First-principles data

Task: estimate the RPBE result for Ru substituting for Mo at the coincidence interface of tetragonal MoSi2(110) with Ti-terminated TiN(111) (one solute atom per 0.71 nm², matched at 4:9 surface cells, rotated by 0.1°, TiN strained by 0.9% and 0.6%) (remark: the same calculation in r2SCAN missed its lab check; an idealized interface, with no sites tried inside the TiN; the conductor would break within itself first).
Answer: effect of solute on work of separation, per solute atom, Rice-Wang (positive = cohesion-enhancing, negative = embrittling), TiN-side fracture surface carrying the solute 1.87 eV

Q: What does HSE06 on r2SCAN geometries give for S-doped cubic BN (F-43m) with 3.12% of the N sites substituted (2.7×10²¹ cm⁻³) (periodic dopants in the neutral charge state, lattice vectors of the r2SCAN-relaxed undoped host, spin-orbit effects omitted) (remark: not checked against measurements)?
A: The mean position above Ev of the S d level in the conduction band is 7.98 eV, the energy above the valence band edge of the bottom of the conduction-band S d level is 7.93 eV, the S d-level top in the CB (relative to VBM) is 8.03 eV, the fractional occupancy f of the S d resonance in the conduction band is 0.0 % and the percentage sulfur character of the resonant S d level in the conduction band is 29 %.